Calculated properties

Formula & System & Theory & Remark & Mean phonon scattering rate at 2 THz due solely to defect-induced IFC changes [ns⁻¹] & Mean phonon scattering rate at 3 THz due solely to defect-induced IFC changes [ns⁻¹] & Mean phonon scattering rate at 4 THz due solely to defect-induced IFC changes [ns⁻¹] & Mean phonon scattering rate at 6 THz due solely to defect-induced IFC changes [ns⁻¹] & Mean phonon scattering rate at 8 THz due solely to defect-induced IFC changes [ns⁻¹] & Mean phonon scattering rate at 12 THz due solely to defect-induced IFC changes [ns⁻¹] \\
\hline
beta-trisilicon tetranitride & zinc substitutional on silicon, neutral, 2 unpaired electrons, 1e20 defects/cm³ & PBEsol (partly with r2SCAN force constants) + T-matrix and Boltzmann transport & the same calculation in r2SCAN missed its lab check; leaves out scattering by the defect's spin or reorientation; this method makes the pure crystal's conductivity far too high; the force constants are rough; sensitive to a small gap between the defect's levels & 4.7 & 45 & 57 & 270 & 200 & 140 \\